Computed values

crystal  space group  system  functional  remark  result  experiment
Sr3Ag2Mg2P4  P-3m1  +2% biaxial strain in the (10-10) plane  DFT-PBEsol  without LO-TO splitting  highest-frequency Γ mode without LO–TO splitting 322 cm^-1  -
PtIr3  Cmmm, no. 65  -  DFT (LDA)  -  mean density of states in a window of roughly ±0.2 eV centred on EF 1.173 states/eV per atom; average Fermi velocity 4.694 10⁵ m/s  -
ScAl3N4  R3m, no. 160  +1.5% biaxial strain parallel to (0001)  DFT-r2SCAN  -  volume per atom 12 Å3/atom  -
Mg4LaGa3  P4/mmm, no. 123  -  DFT-r2SCAN  -  mean density of states in a window of roughly ±0.2 eV centred on EF 0.351 states/eV per atom  -
Y2IrCuC  P4/mmm  -  PET-OMat-S (machine-learned potential)  without LO-TO splitting  highest-frequency Γ mode without LO–TO splitting 878 cm^-1  -
In5As4Sb  R3m, no. 160  under uniaxial strain of +0.75% in the [11-20] direction  DFT-HSE06  -  E_strain 0.325 meV/atom; applied uniaxial stress (σ > 0 for tension) 0.531 GPa  -
AgInSn  P6_3mc, no. 186  -  PET-OMat-S (machine-learned potential)  -  lowest ω_opt(Γ) (< 0 if imaginary) 40.61 cm^-1  -
TaNbVN3  Amm2  -  DFT-r2SCAN  -  volume per atom 10 Å3/atom  -
Ca2SeTe  P-6m2, no. 187  -  DFT-PBEsol  without LO-TO splitting  highest-frequency Γ mode without LO–TO splitting 223 cm^-1  -
CaAl2S4  Cccm, no. 66  -  DFT-r2SCAN  -  ρ 2.395 g/cm3; nearest-neighbor distance averaged over all atoms 2.358 Å; a-axis lattice constant 5.939 Å; lattice parameter b 10.19 Å; unit-cell edge length c 10.19 Å; average of the 4 shortest interatomic distances from the Al site 2.262 Å  -
Cs2PoI6  I4/m  -  DFT-r2SCAN  -  mean electronic dielectric constant ε∞ 4.486; isotropically averaged refractive index n(λ → ∞) 2.118  -
MgZnSeS  Pna2_1, no. 33  -  r²SCAN+D3(BJ)  -  mean electronic dielectric constant ε∞ 4.817; isotropically averaged refractive index n(λ → ∞) 2.195  -
HgTlAs3O6  R3, no. 146  -  HSE03  -  compression modulus 29 GPa  -
Pd5Mn  Cmmm, no. 65  -  DFT-HSE06  -  calculated electronic band gap 0.0 eV  -
Ti4AsInN2  P-6m2, no. 187  constrained to the Ti4AuInN2 lattice  DFT-HSE06  -  mean density of states in a window of roughly ±0.2 eV centred on EF 0.451 states/eV per atom  -
Cs2TlCl5  I4mm, no. 107  -  AM05  -  enthalpy of formation -1.4 eV/atom  -
TaNbBi2  Pmm2  -1% biaxial strain in the (010) plane  rev-vdW-DF2  -  volume per atom 23 Å3/atom  -
Lu4SnC2Sb  P-6m2, no. 187  -  PET-OMAD-S (machine-learned potential)  -  elastic stiffness constant C44 51.71 GPa; Poisson's ratio (Voigt–Reuss–Hill average) 0.243; longitudinal acoustic velocity (polycrystalline average) 3.884 km s⁻¹; vt (polycrystal) 2.263 km s⁻¹; Debye temperature from elastic constants 277.1 K  -
Nb2C  P-3m1  -3.6% uniaxial strain along [0001]  DFT-PBEsol  -  calculated electronic band gap 0.0 eV  unstrained NbC0.5 (alloy, orthorhombic): band gap 0 eV (a metal, no gap)
Sr4SeTe3  Cmmm, no. 65  -  WC  -  harmonic average of the effective mass of holes over crystal directions 0.372 m0  -
Pb3HgTe4  R3m, no. 160  constrained to the Cd3HgTe4 lattice  r²SCAN+rVV10  doubtful  mean density of states in a window of roughly ±0.2 eV centred on EF 0.255 states/eV per atom  -
HfSn2O6  P-31m, no. 162  under uniaxial strain of +2.4% in the [0001] direction  rev-vdW-DF2  -  E_strain 3.103 meV/atom; applied uniaxial stress (σ > 0 for tension) 3.609 GPa  -
Au3PtGa4  P4/mmm, no. 123  -  DFT-r2SCAN  doubtful  unit-cell edge length c 11.27 Å  -
TiMoSeTe3  P3m1  -  rVV10  -  enthalpy of formation -0.4 eV/atom  -
MgZnSnO4  Imma, no. 74  -  PET-OMat-S+D3(BJ) (machine-learned potential)  -  shear modulus (VRH average) 69.40 GPa; VRH Young's modulus 179.0 GPa; Poisson's ratio (Voigt–Reuss–Hill average) 0.289; longitudinal acoustic velocity (polycrystalline average) 6.509 km s⁻¹; vt (polycrystal) 3.543 km s⁻¹; Debye temperature from elastic constants 518.5 K  -
BiAlO3  P4mm, no. 99  pressure: 10 GPa  DFT-HSE06  -  volume per atom 10 Å3/atom  -
CuBiOTe  P4/nmm  +1.5% uniaxial strain along [100]  PET-MAD-S 1.6 (machine-learned potential)  -  lowest ω_opt(Γ) (< 0 if imaginary) 33.87 cm^-1  -
ZrSi2CGe2  Imm2, no. 44  -  DFT-r2SCAN  -  lowest ω_opt(Γ) (< 0 if imaginary) 54.90 cm^-1  -
CaAgSb  F-43m, no. 216  -  PET-OMAD-S (machine-learned potential)  -  lowest ω_opt(Γ) (< 0 if imaginary) 121.0 cm^-1  -
ZrNiCuSi2  I-4m2, no. 119  under uniaxial strain of +1.2% in the [100] direction  SevenNet-l3i5 (machine-learned potential)  -  volume per atom 14 Å3/atom  -
Ti2SiGe  Amm2, no. 38  -  DFT-PBEsol  -  bulk resistivity at room temperature 21 μΩ-cm  -
BaAuSn3  I4mm  -  DFT-PBEsol  -  mean density of states in a window of roughly ±0.2 eV centred on EF 0.265 states/eV per atom  -